First-principles data

Within DFT-r2SCAN, Mg2IrSn (P6_3/mmc, No. 194) is found to have a reflectivity for light of wavelength 450 nm of 40 %, a reflectivity for light of wavelength 550 nm of 47 %, a reflectivity for light of wavelength 633 nm of 52 % and a reflectivity for light of wavelength 650 nm of 53 %.
Within DFT-r2SCAN, Ce2YNi2Si2 (R-3m, No. 166) is found to have an electric field gradient Vzz at Si of 2.59 ×10²¹ V/m² and a Si quadrupolar asymmetry parameter ηQ of 0.00.
Within DFT-r2SCAN, Ce2(CN2)NCl (Cmmm, No. 65) is found to have an electric field gradient Vzz at C of -4.00 ×10²¹ V/m², a C quadrupolar asymmetry parameter ηQ of 0.05, an electric field gradient Vzz at Cl of 1.32 ×10²¹ V/m², a Cl quadrupolar asymmetry parameter ηQ of 0.15, an abs(CQ) for Cl of 2.62 MHz and a position of the highest-frequency peak in the chlorine NQR spectrum of 1.31 MHz.
La2PtCuAs2O2 (P-4m2, No. 115) was studied in DFT-r2SCAN, where its average partial charge on lanthanum by Bader partitioning equals 2.00 e, its average partial charge on platinum by Bader partitioning equals -0.64 e, its average partial charge on copper by Bader partitioning equals 0.25 e, its average partial charge on arsenic by Bader partitioning equals -0.46 e and its average partial charge on oxygen by Bader partitioning equals -1.35 e.
TlLaP2S6 (P21/c) was studied in r2SCAN+rVV10, where its elastic modulus c11 equals 44.1 GPa, its elastic modulus c12 equals 21.3 GPa, its elastic modulus c13 equals 16.2 GPa, its elastic modulus c22 equals 44.9 GPa, its elastic modulus c23 equals 28.3 GPa and its elastic modulus c33 equals 66.5 GPa.
Within r2SCAN+rVV10, SnGe5Te7 (Cmc2_1, No. 36) is found to have a mean Sn Bader volume of 26.3 Å^3, a mean Ge Bader volume of 19.7 Å^3 and a mean Te Bader volume of 33.9 Å^3.
Within r2SCAN+rVV10, Cs2AgYbCl6 (Fm-3m, No. 225) is found to have a ΔHf of -2.13 eV per atom.
Within DFT-r2SCAN, CaLaMg17 (R3m) is found to have an electric field gradient Vzz at Ca of 0.16 ×10²¹ V/m², a Ca quadrupolar asymmetry parameter ηQ of 0.00, an abs(CQ) for Ca of 0.162 MHz, a position of the highest-frequency peak in the calcium NQR spectrum of 0.035 MHz, an electric field gradient Vzz at La of 0.58 ×10²¹ V/m² and a La quadrupolar asymmetry parameter ηQ of 0.00.